{"formula": "hafnium aluminum germanide HfAl2Ge", "sg": "I4/mmm, No. 139", "case": "(110) surface plane", "xc": "r2SCAN", "surface energy γ [J/m²]": 1.29}